Calculations on trigonal Sc2H2ClBr3 [P3m1] with LDA yield a direction-averaged hole mass mh (harmonic mean) of 1.206 m0, a Hill shear modulus of 24.77 GPa, a modulus of elasticity (Hill average) of 61.82 GPa, an elastic tensor component C11 of 139.2 GPa and an elastic tensor component C12 of 34.35 GPa. Calculations on tetragonal Au4In3 [I4/mmm] with r2SCAN yield a calculated energy gap of 0.00 eV. Calculations on triclinic Mn3V2O8 (manganese(II) orthovanadate) [P-1] with GW (G₀W₀@HSE06) yield a calculated energy gap of 3.02 eV. With WC, we obtain for cristobalite-like germanium(IV) selenide [I-42d] a direction-averaged hole mass mh (harmonic mean) of 0.368 m0. Calculations on orthorhombic AgAl7 [Pmmm] with HSE12s yield a volume per atom of 16.5 A^3/atom. Calculations on cubic RhPt [Pm-3m] with SCAN yield a DOS within ~0.2 eV of EF of 1.400 states/eV per atom and an average band velocity magnitude at EF of 4.067 10⁵ m/s. Calculations on tetragonal Ti3NiRh2 [P4/mmm] with r2SCAN yield a formation energy of -0.65 eV/atom. With PBEsol, we obtain for MgPt2In [P4/mmm] a volume per atom of 16.3 A^3/atom. With vdW-DF-cx, we obtain for hexagonal VW2N3 [P-62c] (remark: doubtful: it includes the strain energy of another functional's geometry) a formation energy of -0.95 eV/atom. With PET-OMAD-S+D3(BJ) (machine-learned potential), we obtain for trigonal La3LuS6 [P3m1] (remark: doubtful: it relaxed to a cell whose proportions differ from the given one's by over 8%) a bulk modulus B of 63 GPa. With HSE06, we obtain for orthorhombic ordered Mg0.75Zn0.25Se [Amm2] (+2% equibiaxial strain in (010)) a calculated lowest direct band-gap energy E_dir of 2.969 eV. With r²SCAN+rVV10, we obtain for trigonal Nb3Co2Cu [P-3m1] (+2% strain applied along the [11-20] axis) a volume per atom of 14.2 A^3/atom. Calculations on rhombohedral CaAgSI [R-3m] with HSE06+D3 yield a density ρ of 4.612 g/cm3, a mean nearest-neighbor separation of 2.819 angstrom, an a of 4.258 angstrom, a c of 42.22 angstrom and an average distance from the S site to its 7 nearest neighbors of 2.752 angstrom. Calculations on hexagonal Na3Ca3AsSb2 [P-62m] with PET-OMat-S (machine-learned potential) yield a formation energy of -0.80 eV/atom. Calculations on Ca3S2Te [P-3m1] with PBEsol+D3(BJ) yield a formation energy of -2.12 eV/atom. Calculations on monoclinic SrSnHgO2Cl2 [Cm] with HSE06 yield a calculated energy gap of 3.33 eV.